formula  space group  case  functional  remark  computed band gap [eV]  lab value
ordered MnS0.75Se0.25  Cm  -  DFT-LDA  not the ground state  0.00  -
Cd1 Mg2 O4 Zn1  P-42m  -  HSE06 hybrid DFT  -  3.01  -
C1 Si1  P42/mnm  -  HSE06 hybrid DFT  -  2.97  C1 Si1 (4H, P63mc): band gap = 3.2 eV (300 K)
Pt1 Si1 Ti1  F-43m  at a pressure of 4 GPa  HSE06 hybrid DFT  -  1.65  -
Ga5 P3 Se3  Pmm2  -  DD-r²SCANH  -  1.75  -
HfO2  C2/m  -  r2SCAN meta-GGA  -  5.48  HfO2 (phase not stated): band gap = 5.68 eV
Ni1 Ti1  P21/m  under uniaxial strain of +2% in the [100] direction  HISS  -  0.00  unstrained Ni1 Ti1 (martensite, P21/m): band gap = 0 eV (metallic, no gap)
ScBiSbInO6  R3  at 2 GPa  HSE06 hybrid DFT  -  4.10  -
Ir1 Rh1 Y2  Fm-3m  -  DFT-LDA  -  0.00  -
In1 Pt2 Zn1  Cmcm  -  HSE06 hybrid DFT  -  0.00  -
BaZrAsPO8  Cm  -  DD-PBE0  -  7.76  -
Al6 Pt1  C2/m  -  r2SCAN meta-GGA  -  0.00  -
BaAl2O4  Ama2  +2% biaxial strain in the (001) plane, other dimensions held  HSE06 hybrid DFT  -  5.46  unstrained BaAl2O4 (P63): band gap = 5.8 eV (approximate)
CoPdAgIn  Pmmm  -  HISS  -  0.00  -
CsTlSnF6  P312  -  B3PW91  -  6.61  -
Zn4InGaO7  P63/mmc  -  vdW-DF-cx+U  -  1.54  Zn4InGaO7 (amorphous): optical gap = 2.85 eV (298 K, nominal target composition, film Zn content differs, Tauc plot)